[rSCAN] Pd3S2 (R32): density of states within about 0.2 eV of the Fermi level = 0.357 states/eV per atom
[mBEEF] PtCd2In (P4/mmm, No. 123): density of states within about 0.2 eV of the Fermi level = 0.286 states/eV per atom, mean Fermi velocity = 11.64 10⁵ m/s